Calculated properties

| crystal | system | functional | remark | highest harmonic frequency of the guest (host atoms fixed) [1/cm] | 2nd highest harmonic frequency of the guest (host atoms fixed) [1/cm] | 3rd highest harmonic eigenfrequency of the guest with the glass immobilised [1/cm] | 4th highest harmonic eigenfrequency of the guest with the glass immobilised [1/cm] |
|---|---|---|---|---|---|---|---|
| amorphous SiO2 of low density | one H2 molecule, at one cell's bottleneck, in a ring of 9 Si and 9 O atoms, centred 2.32 Å from the nearest atom of the undisturbed glass, closest contact H to O 2.15 Å, at the transition state | r2SCAN+rVV10 | the glass is a bond-switching model | 4440 | 550 | 380 | 250 |